First-principles data

formula  theory  remark  result
NiAl(110) on ScSb(100)  r2SCAN+rVV10  -  interfacial work of separation 1.61 J m-2; minimum distance across the interface d_min 2.57 angstrom; contact potential difference Φ(film) − Φ(substrate) 0.538 eV
Al5C3N(0001) on Ge(110), fit 3  r2SCAN+rVV10  -  interfacial work of separation 0.523 J m-2; minimum distance across the interface d_min 2.24 angstrom; interface dipole potential step ΔV -1.13 eV
Ti3AlC2(0001) on Cu(100), fit 3  r2SCAN+rVV10  -  interfacial work of separation 4.28 J m-2; minimum distance across the interface d_min 2.55 angstrom; contact potential difference Φ(film) − Φ(substrate) 0.284 eV
P-6m2 MoP(0001) on Fd-3m MgAl2O4(111)  r2SCAN+rVV10  this method failed a lab check: work of separation  interfacial work of separation 2.34 J m-2